Simulation summary

compound & space group & theory & remark & magnetic moment per atom [μB/atom] \\
\hline
CoGe4As2 & P-3m1 & r²SCAN & - & 0.00 \\
TaSeCl & P2₁/m & vdW-DF-cx & - & 0.00 \\
BiCaKF₆ & Cmcm & r²SCAN & - & 0.00 \\
NbBiNa₂O₆ & R3 & SCAN & - & 0.00 \\
Ru₈Ba₇O₃₂ & P1 & r²SCAN & the magnetic order is undecided & 0.13 \\
BiAu₁₇Ag₉ & Imm2 & r²SCAN & - & 0.00 \\
Tl2W2O7 & P21/c & r²SCAN & - & 0.00 \\
Cu₂KPS₄ & Pmn2₁ & r²SCAN & - & 0.00 \\